r²SCAN+rVV10 run on Li2(N2H4)(BH4)2 in P212121 finished: specific isochoric heat capacity cv at T = 298 K = 2.45 J g⁻¹ K⁻¹
r²SCAN+U run on manganese(II) hydrogen sulfate in #14 finished: specific isochoric heat capacity cv at T = 298 K = 0.760 J g⁻¹ K⁻¹
r2SCAN run on silver chromium diselenide in #160 finished: specific isochoric heat capacity cv at T = 298 K = 0.298 J g⁻¹ K⁻¹
r2SCAN run on La₂ZrO₅ in #62 finished: specific isochoric heat capacity cv at T = 298 K = 0.367 J g⁻¹ K⁻¹
r2SCAN run on Ca2Hf3O8 in C2/m finished: specific isochoric heat capacity cv at T = 298 K = 0.340 J g⁻¹ K⁻¹
r2SCAN run on nickel gallium sulfide in #5 finished: specific isochoric heat capacity cv at T = 298 K = 0.476 J g⁻¹ K⁻¹
r2SCAN run on BaSiTeO₆ in #149 finished: specific isochoric heat capacity cv at T = 298 K = 0.400 J g⁻¹ K⁻¹
r2SCAN run on KLi₂BO₃ in #62 finished: specific isochoric heat capacity cv at T = 298 K = 1.05 J g⁻¹ K⁻¹
r2SCAN run on ordered CuGaTe₀.₅S₁.₅ in #5 finished: specific isochoric heat capacity cv at T = 298 K = 0.374 J g⁻¹ K⁻¹
r2SCAN run on Cu₂ZnSiSe₂S₂ in #42 finished: specific isochoric heat capacity cv at T = 298 K = 0.408 J g⁻¹ K⁻¹
r²SCAN+rVV10 run on Lu₂CCl₂ in #166 finished: specific isochoric heat capacity cv at T = 298 K = 0.256 J g⁻¹ K⁻¹
r²SCAN+U run on ZnAlCrO₄ in #74 finished: specific isochoric heat capacity cv at T = 298 K = 0.585 J g⁻¹ K⁻¹
r²SCAN+rVV10 run on YPSe₃S in #2 finished: specific isochoric heat capacity cv at T = 298 K = 0.348 J g⁻¹ K⁻¹
r2SCAN run on MgF2 in Pa-3 finished: specific isochoric heat capacity cv at T = 298 K = 0.973 J g⁻¹ K⁻¹
r2SCAN run on PdPtF6 in P21/c finished: specific isochoric heat capacity cv at T = 298 K = 0.396 J g⁻¹ K⁻¹
r²SCAN+rVV10 run on Bi₃GaS₆ in #36 finished: specific isochoric heat capacity cv at T = 298 K = 0.262 J g⁻¹ K⁻¹
r²SCAN+rVV10 run on TmAgTe₂ in #164 finished: specific isochoric heat capacity cv at T = 298 K = 0.184 J g⁻¹ K⁻¹
r2SCAN run on IrSe₂F in #12 finished: specific isochoric heat capacity cv at T = 298 K = 0.246 J g⁻¹ K⁻¹
r2SCAN run on AgBiZrS₄ in #74 finished: specific isochoric heat capacity cv at T = 298 K = 0.303 J g⁻¹ K⁻¹
r²SCAN+U run on Ba₂FeO₄ in #14 finished: specific isochoric heat capacity cv at T = 298 K = 0.371 J g⁻¹ K⁻¹
r2SCAN run on YRuO3 in Pnma finished: specific isochoric heat capacity cv at T = 298 K = 0.406 J g⁻¹ K⁻¹
r2SCAN run on KGaPH in #156 finished: specific isochoric heat capacity cv at T = 298 K = 0.534 J g⁻¹ K⁻¹
r2SCAN run on La₅B₄N₉ in #57 finished: specific isochoric heat capacity cv at T = 298 K = 0.345 J g⁻¹ K⁻¹
r2SCAN run on BaSc₂(P₂O₇)₂ in #2 finished: specific isochoric heat capacity cv at T = 298 K = 0.587 J g⁻¹ K⁻¹